When SrAg<sub>2</sub>GaS<sub>4</sub> (#121) is calculated with DFT-PBEsol (remark: without LO-TO splitting), the highest optical phonon frequency at Γ is 344 cm⁻¹.

We ran MACE-MPA-0 (machine-learned potential) on Au<sub>2</sub>PdSn (#119) and found that its c<sub>44</sub> is 18.23 GPa, its VRH Poisson's ratio is 0.438, its v<sub>L</sub> (polycrystal) is 3.032 km/s, its shear sound speed (polycrystalline) is 1.007 km/s and its Debye temperature Θ<sub>D</sub> from the average sound velocity is 129.1 K.